DFT results

- Rb3TeO3F3 (R3), on the lattice of Cs3TeO3F3: r²SCAN static relative permittivity 9.5
- alpha-TiAu: HSE03 density of states within about 0.2 eV of the Fermi energy 0.431 states/eV per atom, mean magnitude of the group velocity on the Fermi surface 4.986 10⁵ m/s
- Ge4SSeTe2 (R-3m), at 1.5 gigapascals: PET-MAD-S 1.6 (machine-learned potential) (remark: without LO-TO splitting) highest phonon wavenumber at q = 0 (without LO–TO splitting) 237 cm-1
- Mo2RuNi (I4/mmm): GGA-PBEsol Debye temperature derived from elastic moduli 490.2 K
- Hf2CoPdGe2 (P3m1): r²SCAN heat of formation -0.66 eV per atom
- ordered Ge0.375Sn0.625 (P-43m): r²SCAN density 5.543 g cm⁻³, mean nearest-neighbour distance 2.690 Å, lattice parameter a 6.241 Å, average of the 4 shortest interatomic distances from the Sn site 2.720 Å
- BaCaBiAsO6 (R3): MACE-MPA-0+D3(BJ) (machine-learned potential) bulk modulus B 124 GPa
- BiCuSeO (P4/nmm), biaxial ε_∥ = -1.5%, (001) plane: PET-OMAD-S (machine-learned potential) E_strain 3.472 meV atom⁻¹, mean in-plane stress σ_∥ (positive = tensile) -2.264 GPa
- LuTaSe4 (P2/c): HSE03 bulk modulus B 67 GPa
- ZnAlSbTe (R3m): LDA calculated bandgap 1.08 eV
- Ir2Cu2Pt (C2/m): LDA frequency of the lowest Γ-point optical mode (negative values denote imaginary frequencies) 47.15 cm-1
- Cs3TlF4 (R3m), biaxial ε_∥ = -1%, (0001) plane: HSE V/N 27.1 Å³/atom
- MgNi2Al (P4/mmm), uniaxially strained by +0.75% along [110]: mBEEF density of states within about 0.2 eV of the Fermi energy 0.522 states/eV per atom, mean magnitude of the group velocity on the Fermi surface 5.012 10⁵ m/s, E_strain 0.420 meV atom⁻¹, longitudinal stress in uniaxial tension (+) or compression (−) 1.619 GPa
- NbCo4Al (F-43m), uniaxially strained by +1.5% along [001]: HSE frequency of the lowest Γ-point optical mode (negative values denote imaginary frequencies) -41.50 cm-1
- TaWSe2Te2 (P3m1), +1% biaxial strain in the (0001) plane: r²SCAN+rVV10 (remark: without LO-TO splitting) highest phonon wavenumber at q = 0 (without LO–TO splitting) 269 cm-1
- zinc metasilicate (Amm2): r²SCAN heat of formation -2.38 eV per atom [experiment: ZnSiO3 (phase not stated): formation enthalpy -1260 kJ/mol, or -2.612 eV/atom (298 K)]
- La2AgGa3 (P3m1), at 1.5 gigapascals: GGA-PBEsol density of states within about 0.2 eV of the Fermi energy 0.311 states/eV per atom
- Co5Al3 (Im-3m): MACE-MPA-0 (machine-learned potential) bulk modulus B 181 GPa
- W3Nb (Pmm2): HSE (remark: without LO-TO splitting) highest phonon wavenumber at q = 0 (without LO–TO splitting) 279 cm-1
- Ag2CuAl (Imm2), in the unit cell of Ag2CuIn: LDA density of states within about 0.2 eV of the Fermi energy 0.317 states/eV per atom, mean magnitude of the group velocity on the Fermi surface 11.09 10⁵ m/s
- TaNb2Mo (Immm), on the lattice of HfNb2Mo: r²SCAN density of states within about 0.2 eV of the Fermi energy 0.965 states/eV per atom, mean magnitude of the group velocity on the Fermi surface 4.578 10⁵ m/s, direction-averaged Drude plasma frequency 6.344 eV, orientationally averaged ρλ figure of merit 7.073 10⁻¹⁶ Ω m²
- Ti5W (P-1): optB88-vdW density of states within about 0.2 eV of the Fermi energy 1.367 states/eV per atom
- 8H-silicon carbide, biaxial ε_∥ = +1%, (0001) plane: PET-OMat-S (machine-learned potential) directionally averaged lattice thermal conductivity κ_L at 300 K 270.0 W/mK, lattice thermal conductivity κ_⊥ (normal to c) at 300 K 304.0 W/mK, phonon thermal conductivity along the c-axis at 300 K 202.0 W/mK, average lattice thermal conductivity of the isotopically pure crystal at 300 K 299.9 W/mK [experiment: unstrained SiC (6H, P63mc): thermal conductivity 273 W/(m K) (single crystal, along c, 300 K, semi-insulating); unstrained SiC (phase not stated): thermal conductivity 5 W/(cm K) (approximate); unstrained SiC (α, P63mc): thermal conductivity 490 W/(m K) (in the basal plane)]
- Co3NCl2I (Pm): LDA (remark: doubtful) V/N 16.1 Å³/atom